DFT results

According to PBEsol on HSE06 geometries, Fe on Ga's site next to interstitial F in wurtzite GaN (P63mc) (charge -1, spin 5/2, about Cs symmetry, nucleus: Ga with 4 N at 1.91 to 1.95 Å, 3.2 Å from the atom with the most spin, mean of 2 alike) has a ⁶⁹Ga quadrupolar coupling constant C_Q of -7.26 MHz and a local spin population from Voronoi analysis of 0.011 electrons.
According to r2SCAN on HSE06 geometries, a nearest-neighbor Be_Ga–Li_Ga pair in monoclinic Ga2O3 (charge 0, spin 1/2, on the Ga site with 4 O at a mean 1.84 Å and the Ga site with 4 O at a mean 1.84 Å, about C1 symmetry, nucleus: Ga with 4 O at 1.82 to 1.86 Å, 3.14 Å from the atom with the most spin) has a ⁶⁹Ga quadrupolar coupling constant C_Q of 18.3 MHz and a local spin population from Voronoi analysis of -0.004 electrons.